DFT results

Rb2GeI2Br2 in Fmm2, gap: HSE06, wavelength: 589, thickness: 500 / r2SCAN+rVV10 / computed Kane energy at the minimum direct band gap 3.80 eV
alpha-tetraphosphorus tetrasulfide / r2SCAN+rVV10 / computed Kane energy at the minimum direct band gap 0.00 eV
Na3As in P63/mmc / r2SCAN+rVV10 / computed Kane energy at the minimum direct band gap 4.37 eV / computed absorption onset relative to the band gap 0.09 eV
Ta2MgO3N2 in C2/m / r²SCAN / computed Kane energy at the minimum direct band gap 0.60 eV
LaAgCdAs2 in P3m1, gap: HSE06, wavelength: 2000, thickness: 500 / r2SCAN+rVV10 / computed Kane energy at the minimum direct band gap 3.47 eV
NbTaO5 in I4/mmm / r²SCAN / computed Kane energy at the minimum direct band gap 0.00 eV
InSn2I5 in I4/mcm / r2SCAN+rVV10 / computed Kane energy at the minimum direct band gap 0.00 eV
CaAs2O6 in P-31m / r²SCAN / computed Kane energy at the minimum direct band gap 0.67 eV
RbKSe2 in P-62m / r2SCAN+rVV10 / computed Kane energy at the minimum direct band gap 0.12 eV
SrCaSi2N4 in I-4, gap: HSE06, wavelength: 589, thickness: 500 / r²SCAN / computed Kane energy at the minimum direct band gap 0.51 eV
NbSBr in R3m / r2SCAN+D4 / computed Kane energy at the minimum direct band gap 0.89 eV
Mg2CaP2 in P-3m1 / r²SCAN / computed Kane energy at the minimum direct band gap 0.00 eV